[HSE] LiLu₂O₆Ru in P2₁/c, uniaxial [010] strain of -2.4%, laterally clamped: max. atomic spin moment ms = 1.826 Bohr magnetons, elastic strain energy = 5.558 meV atom⁻¹, uniaxial stress σ (positive in tension) = -6.850 GPa
[r²SCAN] CoPtSi₄ in P4/mmm: formation energy from the elements = -0.4 eV atom⁻¹
[HSE] Br₆Cs₂HgSn in R3̄, +2.4% (0001) biaxial strain: computed min. direct gap = 1.771 eV, elastic strain energy = 4.186 meV atom⁻¹, average in-plane stress (tensile positive) = 0.744 GPa
[PBEsol on HSE06 bands with spin–orbit coupling] CuPt-ordered AsGa₂P (remark: doubtful): μh (∥ c, 300 K) = 172.7 cm² V⁻¹ s⁻¹, hole mobility μh normal to the plane of strain at 300 K = 172.7 cm² V⁻¹ s⁻¹